SiH$_2$I$_2$(ads) → SiHI$_2$(ads) + H(ads) on Si-terminated NbSi$_2$(10$\bar{1}$2), N(CH$_3$)$_2$-precovered at 3.9 nm⁻², supercell area of 1.53 nm² | rev-vdW-DF2 (remark: this method missed its lab check on clean surfaces' barriers; the surface itself rearranges; the layer rearranges into a higher form than its reference, and a lower one may exist; any barrier to entering the layer is left out; only an estimate, as no saddle converged) | energy of the transition state relative to the gas-phase reactant: 0.16 eV
4H-SiC(0001), with one OH on each top Si atom, reaction O-H* + WF6 → O-WF5* + HF (first ligand exchange), 0.98 nm² cell | HSE06-D3(BJ)//r2SCAN+rVV10 with a ωB97M-V cluster correction (remark: r2SCAN+rVV10 missed its lab check on barriers; a lower path may exist; on the hexagonally stacked one of this polytype's two terraces) | activation barrier (from the adsorbed state): 0.94 eV | transition-state energy (relative to the separated reactants): 0.62 eV | reverse barrier (from the adsorbed state): 0.85 eV | overall barrier (largest rise from any state to a later one, desorption included): 0.94 eV
the aqueous cleavage of the Si-O bond of Si(OH)F2-OH by H2PO4⁻, 3 further explicit waters, etchant at 1 mol/L, associative path | LC-ωPBE-D3(BJ)/SMD//B3LYP-D4 (remark: this method missed its lab check) | Gibbs energy of the product complex relative to the separated reactants (25 °C): 6.6 kJ/mol
second transition state in the aqueous cleavage of the Si-Si bond of Si(OH)3-SiH2PH2 (a cluster model of phosphorus-doped silicon) by OH⁻, 3 further explicit waters, etchant at 1 mol/L, associative path; at this point: Si-Si breaks | ωB97M-V/SMD//B3LYP-D4 | Si-Si Wiberg bond order (bond to the leaving group): 0.41 | intrinsic atomic orbital charge on the central Si: 1.77 e | intrinsic atomic orbital charge on the leaving Si: -0.09 e
HfSiO$_4$ (No. 141), bismuth-on-hafnium substitution, net magnetization 0 μB (q = +1), 1 μB (q = 0) | DD-r2SCAN (remark: such values missed their lab check) | relaxation energy (charge +1, from the geometry of charge 0): 1.08 eV | Huang Rhys factor (charge +1, from the geometry of charge 0): 18 | effective phonon energy (charge +1, along the +1/0 configuration coordinate): 54 meV | relaxation energy (charge 0, from the geometry of charge +1): 1.20 eV | Huang Rhys factor (charge 0, from the geometry of charge +1): 20 | effective phonon energy (charge 0, along the +1/0 configuration coordinate): 54 meV
fluorite CaF$_2$, hydrogen interstitial adjacent to a native fluorine interstitial, charge 0, C3v symmetry, local vibrational mode: the 2nd highest of 4, a bend or wag of H across its bond to F, 2-fold degenerate | RPBE at r2SCAN's lattice | harmonic wavenumber: 1155 cm-1
θ-Al2O3 (C2/m), N on O's site next to a vacancy of Al, charge +3, spin 1/2, on the Al site with 4 O at a mean 1.77 Å and the O site with 3 Al at a mean 1.83 Å, about Cs symmetry, nucleus: N with 3 O at 1.32 to 1.34 Å, part of the defect and with the most spin | HSE06 | net p spin on the atom (in its PAW sphere): 0.355 electrons
(101) face of alpha-cristobalite SiO$_2$ carrying 4.9 hydroxyls per square nanometre as single silanols, O atom (in C10H10O3Y; bonded to O and C; one of 2 alike) of the adsorbed product of the step O-Y(C5H5)2* + O3 → O-Y(C5H5)(C5H5O3)* (earlier: YCp3 binds at O-H and loses Cp as CpH), adsorbed at a surface density of 0.61 × 10¹⁴ per cm² | r2SCAN on r2SCAN+rVV10 geometries (remark: the product may have lower forms) | Bader charge of O (ground state): -0.51 e | range of the initial-state O 1s shifts over the like atoms (highest less lowest): 0.13 eV
In-Ga-Zn oxide (amorphous, 10:1:1 metal atomic ratio), In atom (bonded to 6 O at 2.05 to 2.40 Å), non-defective cell, melt-quench realization 7 | r2SCAN with semicore states (remark: such values missed their lab check, which had only other elements; a learned potential made the glass) | quadrupole coupling C_Q of ¹¹⁵In: -389 MHz
gas-phase ion-pair formation e⁻ + MoF5(hmds) → MoF5⁻ + hmds⁺ (rearranged) + e⁻, hmds: bis(trimethylsilyl)amido | r2SCAN-D4//ωB97X-D3(BJ) (remark: not checked against measurements) | thermochemical threshold energy at 0 K: 5.56 eV
adsorbed Ti monomer on ML 1T-ZrS$_2$ | r2SCAN+rVV10 (remark: this method missed its lab check on barriers; may depend on the cell and k-mesh) | hopping diffusion barrier in the easiest direction: 1.142 eV
substitutional Ni on the Al sublattice at the (211) twin boundary in θ-CuAl$_2$, solute on the Al site 0.6 Å away from the interface plane, boundary area of 0.74 nm² per solute atom | r²SCAN (remark: not checked against measurements) | segregation energy from a substitutional site in bulk CuAl2 (negative if bound): -0.69 eV
TaN (No. 225) | RPBE on rescaled r2SCAN geometries (remark: not checked against measurements) | bulk ballistic conductance per area at 300 K (along [110]): 1.62 ×10¹⁵ S/m²
Mo (No. 229), freestanding 1.18 nm thick membrane with (111) surface orientation, made, slab of 13 atomic layers, ordered F adlayer (5.8 atoms/nm²) on the top surface | PBEsol on rescaled r2SCAN geometries (remark: not checked against measurements) | adsorption energy per F atom (against ½ F2, negative if bound, without zero-point energy): -4.19 eV
wurtzite AlN (P63mc), Cd on Al's site, charge 0, spin 1/2, about C3v symmetry, nucleus: N with 3 Al at 1.90 Å and 1 Cd at 2.26 Å, with the most spin | HSE06 | principal ¹⁴N hyperfine value (smallest in size): -11.7 MHz | principal ¹⁴N hyperfine value (middle in size): -11.7 MHz | principal ¹⁴N hyperfine value (largest in size): 72.9 MHz | core-polarization part of the isotropic ¹⁴N hyperfine coupling: -28.2 MHz
Si0.5Ge0.5(100), with OH on each dimer's Si and H on its Ge, on alternate sides of the row, Sn atom (in C8H26N4Sn; bonded to 4 N, and to Ge of the surface) of reacted Sn(NMe2)4 (turned into C8H26N4Sn (with H2 from the slab, on Ge)), coverage 0.82 per nm² | r2SCAN+rVV10 (remark: one random arrangement of the alloy; other products may be lower) | shortest bond length Sn-N: 2.05 Å | longest bond length Sn-N: 2.44 Å | bond length Sn-Ge (to the surface): 2.72 Å | height above the adsorbate-free surface's top heavy atom: 1.2 Å